1. a (001) superlattice of perovskite BaTiO3 and BaZrO3, 3 and 1 cation planes in turn, stress-free, space group Pmc21: r2SCAN+rVV10 (remark: not checked against measurements) mean bond length of Ba 2.867 Å, shortest bond of Ba 2.769 Å, effective coordination number of Ba 11.7, largest displacement of Ba from its ideal site 0.15 Å, mean bond length of Ti 1.926 Å, shortest bond of Ti 1.844 Å
2. CaTiO3 in the perovskite structure with 2 Ba and 2 Zr substituting for Ca and Ti, respectively, per 8 f.u., one SQS, stress-free, space group Cc: r2SCAN+rVV10 (remark: not checked against measurements) mean bond length of Ba 2.790 Å, shortest bond of Ba 2.571 Å, effective coordination number of Ba 10.4, largest displacement of Ba from its ideal site 0.08 Å, mean bond length of Ca 2.490 Å, shortest bond of Ca 2.311 Å